Mo2N (I41/amd), Ta migration by the interstitial mechanism / RPBE on r2SCAN geometries (remark: not checked against measurements; the host's order may not be its lowest; the perfect host can distort, which makes this less sure; the ideal crystal is unstable in this method; the whole cell distorts, so it may depend on the cell's size; a lower, rearranged form of the interstitial may be missing) / E_int − E_min, with E_int for the true interstitial and E_min for the lowest-energy form, on a host site 0.61 eV